| Crystal | Symmetry | Case | Functional | Remark | Surface energy [J/m2] |
|---|---|---|---|---|---|
| monoclinic V₅Ru₂ (100) surface | C2/m | d_slab = 9.3 Å | PET-OMAD-S (machine-learned potential) | - | 3.18 |
| tetragonal Ir₂Rh (100) surface | I4/mmm | d_slab = 5.4 Å | DFT (PBEsol) | - | 3.30 |
| orthorhombic Rh₅Sn (010) surface | Cmmm | d_slab = 5.8 Å | SevenNet-l3i5 (machine-learned potential) | - | 2.17 |
| rhombohedral ZnAlAsSe (112̄0) surface | R3m | d_slab = 4.0 Å | MACE-MPA-0 (machine-learned potential) | - | 0.44 |
| cubic ZrAuZn₂ (110) surface | Fm3̄m | d_slab = 6.7 Å | r2SCAN+SOC | - | 1.29 |
| rhombohedral AcGaF₆ (112̄0) surface | R3̄m | d_slab = 10.7 Å | r2SCAN+D4 | - | 0.54 |
| orthorhombic Sc₅SbSe₄ (010) surface | Immm | d_slab = 9.7 Å | DFT (r2SCAN) | - | 0.93 |
| orthorhombic ZrMoGe (001) surface | Pnma | d_slab = 4.1 Å | vdW-DF2 | doubtful: it includes the strain energy of another functional's geometry | 1.66 |
| tetragonal ordered ZnS₀.₈Te₀.₂ (100) surface | I4̄ | d_slab = 4.3 Å | DFT (PBEsol) | - | 0.73 |
| PdNiAu2Sn6 | P21/c | (010) surface, 6.4 Å film | r2SCAN+rVV10 | - | 0.75 |
| rhombohedral CuAl₃ (112̄0) surface | R3̄m | d_slab = 4.2 Å | hybrid DFT (HSE06) | doubtful: it includes the strain energy of another functional's geometry | 1.13 |
| hexagonal HfCu₂ (101̄1) surface | P6/mmm | d_slab = 6.7 Å | r2SCAN+SOC | doubtful: it includes the strain energy of another functional's geometry | 1.82 |
| TiAu4 | I4/m | (101) surface, 10.1 Å film | EAM (force field) | - | 1.18 |
| orthorhombic Sr₃As₂ (100) surface | Immm | d_slab = 11.4 Å | hybrid DFT (HSE06) | doubtful: it includes the strain energy of another functional's geometry | 0.77 |
| orthorhombic ordered Hg₀.₄Zn₀.₆Se (100) surface | Imm2 | d_slab = 6.2 Å | DFT (PBEsol) | - | 0.34 |
| trigonal Co₂Ag₃Cu (112̄0) surface | P3m1 | d_slab = 5.4 Å | HSE12s | doubtful: it includes the strain energy of another functional's geometry | 1.02 |
| Sc3RhCo2Ge3 | Amm2 | (010) surface, 11.0 Å film | PET-OMat-S (machine-learned potential) | - | 1.77 |
| tetragonal Sr₂MgAu (110) surface | P4/mmm | d_slab = 16.1 Å | PET-OMat-S (machine-learned potential) | - | 0.40 |
| CuAl2-type Fe₂B (101) surface | - | d_slab = 6.4 Å | DFT (PBEsol) | - | 3.13 |
| orthorhombic FeCo₂Al₈ (001) surface | Immm | d_slab = 5.3 Å | DFT (PBEsol) | not the ground state | 1.93 |
| MnFeB3 | Cmcm | (001) surface, 7.4 Å film | r2SCAN+rVV10 | doubtful: it includes the strain energy of another functional's geometry | 2.93 |
| orthorhombic ordered Cd₀.₂₅Zn₀.₇₅S (100) surface | Pmn2₁ | d_slab = 9.6 Å | DFT (r2SCAN) | - | 0.46 |
| tetragonal Ti₃NbRu₄ (110) surface | P4/mmm | d_slab = 6.5 Å | PET-MAD-S 1.6 (machine-learned potential) | - | 2.68 |
| tetragonal In₂AlN₃ (100) surface | I4̄m2 | d_slab = 5.1 Å | hybrid DFT (HSE06) | - | 1.77 |